Calculated properties

polar orthorhombic (Pca21) Hf0.75Zr0.25O2 with Mg on 3.12% of the cation sites and compensating vacancies on 1.56% of the O sites, no applied stress, one quasirandom Hf23Zr8MgO63 supercell, lowest-energy route found for polarity inversion of 32 f.u., path unconstrained; r²SCAN+rVV10 (remark: not checked against measurements); switching barrier Eb 52.2 meV per formula unit